Crystal  Case  Functional  Remark  O 1s binding energy shift in the initial-state approximation, relative to the O mean in the pristine film [eV]  Defect-induced initial-state shift in the O 1s binding energy of the same atom [eV]
melt-quenched amorphous InGaZnO4 (quench rate 3 K/ps)  O atom (bonded to 1 In, 1 Ga and 1 Zn; 3.19 Å from the defect) at interstitial H (charge +1; as a hydroxyl; nearest metals Zn at 2.5 Å, In at 2.6 Å, Ga at 2.9 Å, Zn at 2.9 Å and Zn at 3.1 Å)  DFT-r2SCAN  not checked against measurements; a learned potential made the glass; includes a lasting rearrangement of the glass; without the cell's charged background, about 0.2 eV higher per unit of positive charge; with the core hole its sign may differ  0.00  0.04
amorphous multicomponent oxide with In, Ga and Zn cations in a mole ratio of 3:1:2  O atom (bonded to 3 In; 3.81 Å from the defect) at an O vacancy (charge 0; the missing O was bonded to 3 In; nearest metals In at 1.8 Å, In at 1.8 Å, In at 2.1 Å, Ga at 3.6 Å and Zn at 3.7 Å)  DFT-r2SCAN  not checked against measurements; a learned potential made the glass; with the core hole its sign may differ  -0.42  0.02
amorphous In-Zn oxide (In:Zn = 1:3)  O atom (bonded to 2 In and 2 Zn; 3.15 Å from the defect) at interstitial H (charge -1; as a hydroxyl; nearest metals Zn at 2.2 Å, In at 2.4 Å, Zn at 2.5 Å, In at 2.6 Å and Zn at 2.6 Å)  DFT-r2SCAN  not checked against measurements; a learned potential made the glass; it may ionize in a larger cell; metals trap two of the electrons, and in HSE06 such forms are almost never as stable as charge +1; includes a lasting rearrangement of the glass; without the cell's charged background, about 0.2 eV higher per unit of positive charge; with the core hole its sign may differ  0.31  0.28
amorphous multicomponent oxide with In, Ga and Zn cations in a mole ratio of 2:1:2  O atom (bonded to 2 Ga and 1 Zn; 3.22 Å from the defect) at an O vacancy holding one H (charge +1; as H on metal; the missing O was bonded to 1 In, 1 Ga and 1 Zn; nearest metals Ga at 1.6 Å, Zn at 2.0 Å, In at 2.4 Å, Zn at 3.5 Å and Zn at 3.7 Å)  DFT-r2SCAN  not checked against measurements; a learned potential made the glass; without the cell's charged background, about 0.2 eV higher per unit of positive charge; with the core hole its sign may differ  -0.04  0.28
amorphous form of Ga2O3  O atom (bonded to 4 Ga; 3.65 Å from the defect) at an O vacancy (charge +2; the missing O was bonded to 3 Ga; nearest metals Ga at 2.1 Å, Ga at 2.4 Å, Ga at 3.0 Å, Ga at 3.2 Å and Ga at 3.5 Å)  DFT-r2SCAN  not checked against measurements; a learned potential made the glass; the structure isn't a minimum in HSE06; includes a lasting rearrangement of the glass; without the cell's charged background, about 0.2 eV higher per unit of positive charge; with the core hole its sign may differ  0.96  0.30
amorphous multicomponent oxide with In, Ga and Zn cations in a mole ratio of 4:2:3  O atom (bonded to 1 Ga and 2 Zn; 3.77 Å from the defect) at interstitial H (charge +1; as a hydroxyl; nearest metals In at 2.6 Å, In at 2.7 Å, Zn at 2.9 Å, In at 3.2 Å and In at 3.3 Å)  DFT-r2SCAN  not checked against measurements; a learned potential made the glass; without the cell's charged background, about 0.2 eV higher per unit of positive charge; with the core hole its sign may differ  -0.15  0.26
amorphous multicomponent oxide with In, Ga and Zn cations in a mole ratio of 2:2:1  O atom (bonded to 2 In and 1 Ga; 2.90 Å from the defect) at interstitial H (charge -1; as H on metal; nearest metals In at 1.7 Å, Ga at 2.5 Å, Ga at 2.6 Å, Ga at 3.3 Å and Ga at 3.3 Å)  DFT-r2SCAN  not checked against measurements; a learned potential made the glass; the structure isn't a minimum in HSE06; usually not the lowest form at this charge; without the cell's charged background, about 0.2 eV higher per unit of positive charge; with the core hole its sign may differ  -0.26  -0.26
amorphous multicomponent oxide with In, Ga and Zn cations in a mole ratio of 1:3:6  O atom (bonded to 1 In, 1 Ga and 1 Zn; 3.74 Å from the defect) at interstitial H (charge -1; as H on metal; nearest metals Zn at 1.6 Å, Zn at 1.7 Å, Ga at 2.3 Å, Zn at 2.8 Å and In at 3.1 Å)  DFT-r2SCAN  not checked against measurements; a learned potential made the glass; usually not the lowest form at this charge; without the cell's charged background, about 0.2 eV higher per unit of positive charge; with the core hole its sign may differ  -0.49  -0.06
amorphous multicomponent oxide with In, Ga and Zn cations in a mole ratio of 2:3:1  O atom (bonded to 2 In, 1 Ga and 1 Zn; 3.13 Å from the defect) at an O vacancy (charge 0; the missing O was bonded to 1 In and 2 Ga; nearest metals Ga at 1.4 Å, Ga at 1.7 Å, In at 2.3 Å, Ga at 3.5 Å and Zn at 3.6 Å)  DFT-r2SCAN  not checked against measurements; a learned potential made the glass; with the core hole its sign may differ  -0.12  -0.02
amorphous multicomponent oxide with In, Ga and Zn cations in a mole ratio of 1:2:1  O atom (bonded to 1 Ga and 2 Zn; 3.62 Å from the defect) at an O vacancy (charge +2; the missing O was bonded to 1 In, 2 Ga and 1 Zn; nearest metals Ga at 2.4 Å, Zn at 2.5 Å, In at 2.5 Å, Ga at 2.8 Å and Ga at 3.6 Å)  DFT-r2SCAN  not checked against measurements; a learned potential made the glass; without the cell's charged background, about 0.2 eV higher per unit of positive charge; with the core hole its sign may differ  0.09  0.20
amorphous In-Ga-Zn oxide (In:Ga:Zn = 5:1:3)  O atom (bonded to 3 In; 3.05 Å from the defect) at an O vacancy holding one H (charge +1; as H on metal; the missing O was bonded to 3 In and 1 Zn; nearest metals In at 1.9 Å, In at 2.5 Å, In at 2.5 Å, Zn at 2.6 Å and In at 3.3 Å)  DFT-r2SCAN  not checked against measurements; a learned potential made the glass; includes a lasting rearrangement of the glass; without the cell's charged background, about 0.2 eV higher per unit of positive charge; with the core hole its sign may differ  -0.50  -0.13
amorphous form of In2O3  O atom (bonded to 3 In; to 4 In without the defect; 3.66 Å from the defect) at an O vacancy holding two H (charge +2; as one H on metal and a hydroxyl; the missing O was bonded to 4 In; nearest metals In at 2.1 Å, In at 2.5 Å, In at 2.8 Å, In at 2.9 Å and In at 3.5 Å)  DFT-r2SCAN  not checked against measurements; a learned potential made the glass; without the cell's charged background, about 0.2 eV higher per unit of positive charge; with the core hole its sign may differ  0.40  0.34
amorphous multicomponent oxide with In, Ga and Zn cations in a mole ratio of 1:3:2  O atom (bonded to 1 In and 3 Zn; 3.99 Å from the defect) at interstitial H (charge +1; as a hydroxyl; nearest metals Zn at 2.4 Å, Zn at 2.5 Å, In at 2.6 Å, Zn at 2.7 Å and Zn at 3.0 Å)  DFT-r2SCAN  not checked against measurements; a learned potential made the glass; without the cell's charged background, about 0.2 eV higher per unit of positive charge; with the core hole its sign may differ  -0.14  0.09
amorphous multicomponent oxide with In, Ga and Zn cations in a mole ratio of 2:1:1  O atom (neighbours Zn at 1.98 Å (which has 5 O), In at 2.02 Å (5 O), In at 2.15 Å (6 O); 3.02 Å from the defect) at an O vacancy (charge 0; the missing O was bonded to 2 In and 1 Ga; nearest metals Ga at 1.6 Å, In at 1.9 Å, In at 2.6 Å, Zn at 2.7 Å and Zn at 2.9 Å)  DFT-r2SCAN  not checked against measurements; a learned potential made the glass; with the core hole its sign may differ  -0.30  0.30
amorphous In-Ga-Zn oxide (In:Ga:Zn = 4:1:1)  O atom (bonded to 4 In; 2.74 Å from the defect) at an O vacancy holding one H (charge -1; as H on metal; the missing O was bonded to 2 In and 1 Ga; nearest metals In at 1.7 Å, In at 1.8 Å, In at 2.1 Å, In at 3.0 Å and In at 3.6 Å)  DFT-r2SCAN  not checked against measurements; a learned potential made the glass; it may ionize in a larger cell; metals trap two of the electrons, and in HSE06 such forms are almost never as stable as charge +1; without the cell's charged background, about 0.2 eV higher per unit of positive charge; with the core hole its sign may differ  0.29  -0.02
amorphous multicomponent oxide with In, Ga and Zn cations in a mole ratio of 2:1:3  O atom (neighbours Zn at 2.00 Å (which has 4 O), In at 2.13 Å (5 O), Zn at 2.14 Å (4 O), Zn at 2.14 Å (5 O); 2.81 Å from the defect) at an O vacancy holding one H (charge +1; as H on metal; the missing O was bonded to 2 In and 1 Zn; nearest metals Zn at 1.8 Å, In at 2.0 Å, In at 2.3 Å, In at 3.3 Å and Zn at 3.5 Å)  DFT-r2SCAN  not checked against measurements; a learned potential made the glass; without the cell's charged background, about 0.2 eV higher per unit of positive charge; with the core hole its sign may differ  0.05  0.29